When interstitial O in the subsurface of Ni/Si-terminated NiSi(010) (axes b < a < c, weakest-bound atom of a 10.4 O atoms/nm² adlayer (6 per cell), rest left on the surface, most stable site within 2.15 Å below the surface) is calculated with rev-vdW-DF2 (remark: a whole plane shifted sideways, so it may depend on the slab's size; metastable, as a structure with another adatom moved lies lower), the vibrational frequency of O in the fixed host (lowest of three modes) is 328 cm⁻¹, the vibrational frequency of O in the fixed host (middle of three modes) is 388 cm⁻¹ and the vibrational frequency of O in the fixed host (highest of three modes) is 689 cm⁻¹.

When Cl interstitial migration in Ti2CN [#141] (parallel to [001], the direction of highest diffusivity, at equilibrium Cl replaces one C and pushes it off its site) is calculated with RPBE + harmonic transition-state theory on rescaled r²SCAN geometries and vibrations (remark: not checked against measurements; the lowest interstitial has a host atom off its site, which may take a high barrier to reach; in the undisturbed crystal it would dissolve less, bind to vacancies much more strongly and perhaps move faster; the small cell strains the interstitial, raising its energy; the small cell strains the saddle, raising its energy; a lower path may have been missed; most of the impurity would be trapped at vacancies, so a measured diffusivity would be lower; reaching this path from the most stable site may cost more), the log10 of the diffusivity in m²/s (100 °C) is -63.3, the log10 of the diffusivity in m²/s (400 °C) is -38.3, the log10 of the diffusivity in m²/s (800 °C) is -26.8, the activation energy of diffusion (Arrhenius slope at 400 °C) is 4.15 eV and the log10 of the diffusion prefactor D0 in m²/s (400 °C) is -7.3.

We ran r²SCAN+rVV10 on CH4 on fluorinated m-ZrO2(001) (7.5 bridging F/nm²) (0.93 intact molecules per nm²) and found that its deformation energy of the surface is 0.03 eV, its deformation energy of the adsorbate is 0.01 eV, its interaction energy of the deformed adsorbate and surface is -0.32 eV, its nonlocal dispersion term of the adsorption energy is -0.14 eV, its zero-point energy change on adsorption is 0.04 eV and its highest harmonic wavenumber of the adsorbate is 3175 cm-1.

When an Y-on-Al substitution (YAl) in Al3Sc [#221] (chemical potentials bounded by the elemental phases or spontaneous vacancy formation, competing compounds not considered) is calculated with RPBE on r²SCAN geometries (remark: not checked against measurements), the solution energy (Al-rich, Y from bulk Y) is 1.65 eV and the solution energy (Sc-rich, Y from bulk Y) is 1.07 eV.

When GaSb [#216] (compressive loading in the [100] direction, uniaxial stress state) is calculated with r²SCAN, the Young's modulus (at small strain) is 64 GPa.

We ran rev-vdW-DF2 on adsorbed IrF6 on Ir(211) with preadsorbed CH3 at 6.4 per nm² (slab cell with a surface area of 1.09 nm²) (remark: this method missed its lab check on clean surfaces) and found that its adsorption energy (negative if bound) is -2.43 eV.

When Ag on Sc's site in cubic Sc2O3 [Ia-3] (on the 8a site with 6 O neighbours at a mean 2.12 Å) is calculated with r²SCAN, the Bader charge of the Ag atom (defect charge +2) is 1.55 e, the Bader charge of the Ag atom (defect charge +1) is 1.38 e, the Bader charge of the Ag atom (defect charge -1) is 0.98 e and the Bader charge of the Ag atom (defect charge -2) is 0.61 e.

We ran r²SCAN+rVV10 on the SnSe2/In2Te3 heterobilayer with polar α-In2Se3-type In2Te3 (2×2/√3×√3 interface, twist θ = 30°, polar sheet strained to commensurability, its P toward SnSe2, contact on its CN = 4 side) (remark: not checked against measurements; rough, as the gap is nearly or fully closed) and found that its valence band offset (SnSe2's edge minus the polar layer's) is -1.047 eV, its valence band edge of SnSe2 relative to the vacuum below the polar layer is -6.971 eV and its conduction band edge of SnSe2 relative to the vacuum below the polar layer is -5.925 eV.

We ran r²SCAN on HSE06 geometries on a S-on-O substitution paired with a S-on-O substitution (SO–SO) in α-quartz SiO2 [#154] (charge +1, spin 1/2, about C2 symmetry, nucleus: O with 2 Si at 1.61 to 1.62 Å, 3.38 Å from the atom with the most spin, mean of 2 alike) and found that its quadrupole coupling eQVzz/h of ¹⁷O is -5.13 MHz and its net spin on the atom (in its Voronoi cell) is 0.007 electrons.

When a Ga atom (neighbours O at 1.86, 1.97, 2.04 and 2.09 Å; H at 1.60 Å; nearest metal Zn at 2.91 Å; 1.6 Å from the defect) at an O vacancy holding two H (charge 0; as two H on metals; the missing O was bonded to 2 Ga and 2 Zn; nearest metals Zn at 1.7 Å, Ga at 2.0 Å, Ga at 2.2 Å, Zn at 2.4 Å and Zn at 3.5 Å) in amorphous gallium zinc oxide with an atomic Ga:Zn ratio of 2:1 is calculated with LAK on r²SCAN geometries (remark: such values missed their lab check; a learned potential made the glass), the quadrupole coupling C_Q of ⁷¹Ga is -18.0 MHz and the field-gradient asymmetry η is 0.76.

We ran r²SCAN on a F-on-O substitution paired with a Nb-on-Hf substitution (FO–NbHf) in monoclinic HfO2 [#14] (lowest-energy configuration for each charge state) (remark: the pair may not be bound; not checked against measurements) and found that its relaxation volume (charge +2, Fermi level at the valence band top) is -3.5 Å³, its relaxation volume (charge +2, Fermi level at the conduction band bottom) is -1.8 Å³, its slope of the formation energy with tensile biaxial strain in the (001) plane (charge +2, Fermi level at the valence band top) is 99 meV/% and its slope of the formation energy with tensile strain under uniaxial stress along [100] (charge +2, Fermi level at the valence band top) is 94 meV/%.

When monoclinic (P21/c) ZrO2 with Sc on 3.12% of cation sites and H on 1.56% of anion sites (zero pressure, one Zr31ScO63H SQS) is calculated with HSE06 on r²SCAN+rVV10 geometries (remark: not checked against measurements), the computed band gap (counting any defect levels) is 5.25 eV.

When the NbI5 + SiH2Cl2 → Nb(SiHCl2)I4 + HI silylation transition state in the gas phase (along the singlet reaction coordinate) is calculated with ωB97X-D3(BJ), the Nb-I distance (breaking bond) is 3.38 Å, the Nb-I Mayer bond order (breaking bond) is 0.41, the H-Si distance (breaking bond) is 1.89 Å, the H-Si Mayer bond order (breaking bond) is 0.13, the Nb-Si distance (forming bond) is 2.65 Å and the Nb-Si Mayer bond order (forming bond) is 0.78.

When a single Ru adatom on I-covered Cu(111) (θ_I = 0.25 ML) is calculated with transition-state theory on RPBE with r²SCAN+rVV10's prefactor (remark: not checked against measurements; the adatom is metastable, as it's lower once it enters or rearranges the surface; functionals disagree on its spin; the added element's arrangement is assumed), the rate per path of hopping in the easiest direction (25 °C) is 6e+10 s⁻¹.

We ran HSE06 on r²SCAN geometries on an O atom (bonded to 1 Ga and 3 Zn at 1.86 to 2.16 Å) (the higher in coupling of 2 such) in amorphous gallium zinc oxide with an atomic Ga:Zn ratio of 1:2 (quenched structure 4, no defects) (remark: such values missed their lab check; a learned potential made the glass) and found that its quadrupole coupling C_Q of ¹⁷O is 3.26 MHz.

When interstitial H in amorphous In2O3 (in cells of 150 atoms) (150-atom supercell, sample 6) is calculated with DD-PBE0 + transition-state theory with r²SCAN prefactors (remark: a learned potential made the glass; the activation energy is too high, to judge by measurements on In-Ga-Zn oxides), the log10 of the defect's diffusivity in cm²/s (charge +1, at 100 °C) is -20.7, the log10 of the defect's diffusivity in cm²/s (charge +1, at 200 °C) is -16.5, the log10 of the defect's diffusivity in cm²/s (charge +1, at 300 °C) is -13.7 and the log10 of the defect's diffusivity in cm²/s (charge +1, at 400 °C) is -11.8.

We ran ωB97X-D3(BJ) on gaseous Ti(OMe)4(SMe2)⁻ (doublet, anion of: (dimethyl sulfide)tetramethoxotitanium) and found that its highest Hirshfeld spin population on one methoxo ligand is 0.04 and its Hirshfeld spin population on the dimethyl sulfide ligand is 0.02.

We ran transition-state theory with Eckart tunneling on CCSD(T)//ωB97X-D3(BJ) on the gas-phase ligand exchange SnH(CH3)3 + SiH4 → SnH2(CH3)2 + SiH3CH3 (remark: not checked against measurements; its basis overbinds saddles with such heavy atoms, so the barrier is probably too low) and found that its log10 of the rate constant in cm³ molecule⁻¹ s⁻¹ (100 °C, high-pressure limit) is -50.3, its log10 of the rate constant in cm³ molecule⁻¹ s⁻¹ (200 °C, high-pressure limit) is -42.4, its log10 of the rate constant in cm³ molecule⁻¹ s⁻¹ (300 °C, high-pressure limit) is -37.2 and its log10 of the rate constant in cm³ molecule⁻¹ s⁻¹ (400 °C, high-pressure limit) is -33.6.

When interstitial B in wurtzite AlN [P63mc] (charge +1) is calculated with r²SCAN + T-matrix (remark: not checked against measurements; the defect's scattering is probably a little low; a charged defect's resonance can depend on the cell's size), the lowest resonant phonon-scattering frequency (sharp or broad, from the scattering phase shifts) is 5.4 THz.

When an O atom (neighbours Zn at 2.07 Å (which has 4 O), In at 2.15 Å (5 O), In at 2.26 Å (5 O), In at 2.35 Å (6 O)) in amorphous In-Ga-Zn-O (In:Ga:Zn = 2:1:1) (defect-free, melt-quenched sample 5, broadened by 1 eV, energy scale aligned to the experimental peak of ZnO) is calculated with r²SCAN with half a core hole (remark: such values missed their lab check; a learned potential made the glass), the onset of the O K-edge absorption (where the cross-section reaches 0.25 Mb) is 531.20 eV, the centroid of the O K-edge absorption (over 528 to 548 eV) is 538.00 eV, the peak energy of the O K-edge absorption (1st of 4 peaks) is 533.2 eV, the peak energy of the O K-edge absorption (2nd of 4 peaks) is 537.8 eV, the peak energy of the O K-edge absorption (3rd of 4 peaks) is 545.5 eV and the peak energy of the O K-edge absorption (4th of 4 peaks) is 547.4 eV.

When HI* → H* + I* on Si-terminated NiSi2(111) with 6.9 I/nm² preadsorbed (slab cell with a surface area of 1.15 nm²) is calculated with RPBE//rev-vdW-DF2 (remark: any barrier to entering the layer is left out), the energy of the transition state relative to the gas-phase reactant is 0.96 eV.

We ran r²SCAN+rVV10 on one P atom on free-standing monolayer 1H-WSe2 with two Se vacancies, one in each face and as close as they can be (TS geometry for crossing the membrane) (remark: bonds of the sheet break open) and found that its distance from the sheet's mid-plane is 0.00 Å, its Bader charge of P is -0.71 e, its magnetic moment in the PAW sphere of P is 0.04 μB, its shortest distance from the guest P to the sheet's W is 2.26 Å, its largest displacement of an atom of the sheet is 0.71 Å and its deformation energy of the sheet is 4.10 eV.

When wurtzite-type Al0.75Sc0.25N containing O at 6.25% of anion sites and charge-balancing cation vacancies at 2.08% of cation sites ((0001) film, εxx = εyy = -1%, single SQS cell (Al35Sc12N45O3), lowest unconstrained switching pathway found, 48 f.u. switched) is calculated with GGA-PBEsol (remark: not checked against measurements), the switching barrier is 70.2 meV per formula unit.

When Ca diffusion via vacancies in Au [#225] (on the Au sublattice, in a pair with one Au vacancy) is calculated with r²SCAN (remark: this method missed its lab check on differences between solutes), the activation energy of diffusion with equilibrium vacancies is 0.76 eV and the activation energy of diffusion at a fixed vacancy concentration is 0.33 eV.